Calculated properties

DFT-r2SCAN run on Pd12AlBi3 (space group P4/mmm) finished: reflectance (450 nm) = 65 %, reflectance (550 nm) = 66 %, reflectance (633 nm) = 65 %, reflectance (650 nm) = 65 %
r2SCAN+rVV10 run on LaCuSe2 (space group P21/c, monoclinic) finished: quadrupole coupling size (Cu) = 6.36 MHz, highest NQR line (Cu) = 3.18 MHz
r2SCAN+rVV10 run on LiTl2AsBr6 (space group R-3, rhombohedral) finished: energy of formation = -0.90 eV per atom
r2SCAN+rVV10 run on Rb4Mn3SnCl12 (space group Im-3m, cubic), tin-119 Mössbauer spectra finished: isomer shift against CaSnO3 or SnO2 (Sn) = 4.35 mm/s, quadrupole splitting (Sn) = 0.00 mm/s